Crystal	Symmetry	Case	Theory	Remark	Result	experimental value
ZrSiS	P4/nmm, #129	(110) plane strained biaxially by -3%	PET-OMat-S+D3(BJ) (machine-learned potential)	-	lowest q = 0 optical phonon frequency ν_opt (minus sign if imaginary) 137.8 cm-1	-
ordered CsTe0.75Se0.25	Pm, #6	-	revTPSS	-	optical transition energy (median) 4.883 eV	-
C5P4	R3c, #161	-	PET-MAD-S 1.6+D3(BJ) (machine-learned potential)	-	lowest q = 0 optical phonon frequency ν_opt (minus sign if imaginary) 34.38 cm-1	-
K4LiCuAsP	Cm	-	DFT (r2SCAN)	doubtful	hole conductivity effective mass (directional harmonic mean) 2.081 m_e	-
Cs2MoI6	P-3m1, #164	-	DFT (PBEsol)	-	ΔHf -1.0 eV per atom	-
alpha-NiMoO4	-	(001) plane strained biaxially by +1.6%	hybrid DFT (HSE06)	-	calculated band gap Eg 4.2 eV	unstrained NiMoO4 (C2/m): band gap 2.2 eV
SrBi2S6	P-31m, #162	-	DFT (r2SCAN)	-	ρ 4.570 g/cm³; mean distance to the closest neighbouring atom 2.668 Å; a 6.679 Å; c lattice constant 6.565 Å; avg. NN distance at the S site (2 neighbors) 2.622 Å	-
ordered Hg0.25Cd0.75S	R3m, #160	-	DFT (r2SCAN)	-	elastic modulus C33 93.39 GPa; elastic modulus C44 14.12 GPa; ν (Hill average) 0.376; longitudinal sound speed in the polycrystalline material 3.907 km/s; transverse acoustic velocity vT in polycrystalline form 1.741 km/s; θD from the mean sound velocity 198.4 K	-
Ba5N4	Cmce, #64	-	HLE17	-	calculated band gap Eg 0.7 eV	-
Sc2ZrO	P63/mmc, #194	-	WC	-	DOS within ~0.2 eV of EF 0.833 states/eV per atom	-
ordered Ti0.25Zr0.75SSe	P3m1, #156	pressurized to 1 GPa	HSE06+D3(BJ)	-	calculated lowest direct bandgap 0.481 eV	-
V9Nb2	C2/m, #12	pressurized to 6 GPa	DFT (r2SCAN)	-	average volume per atom 14 Å³ per atom	-
FeCoPd5	R3m	-	DFT (r2SCAN)	-	total magnetic moment per atom 1.0 μ_B/atom	-
MnCo3	P63/mmc, #194	(0001) plane strained biaxially by -2%	MACE-MPA-0 (machine-learned potential)	-	average volume per atom 11 Å³ per atom	-
In4N3P	Cc, #9	-	DFT (PBEsol)	-	average volume per atom 18 Å³ per atom	-
BaCoSeSO8	Cm, #8	parallel spins	vdW-DF-cx+U	-	maximum local spin moment 2.795 Bohr magnetons	-